First-principles data

* AlN with dual cation substitution by In (4.17%) and La (4.17%) in the layered-hexagonal (h-BN-type) phase, layers held planar, stress-free, Al44In2La2N48 SQS supercell, one configuration: r2SCAN+rVV10 ECN of N 4.2, average bond distance of N to its bonded neighbors 1.955 Å
* zinc blende AlN with Li on 8.33% of the cation sites and P on 8.33% of the cation sites, stress-free, one quasi-random Al40Li4P4N48 cell: r2SCAN+rVV10 ECN of N 3.6, average bond distance of N to its bonded neighbors 1.852 Å
* AlN with dual cation substitution by Zn (16.7%) and Si (16.7%) in the layered-hexagonal (h-BN-type) phase, layers held planar, +1% biaxial strain relative to the wurtzite phase's (0001) plane, one Al32Zn8Si8N48 SQS cell: r2SCAN+rVV10 ECN of N 3.4, average bond distance of N to its bonded neighbors 1.822 Å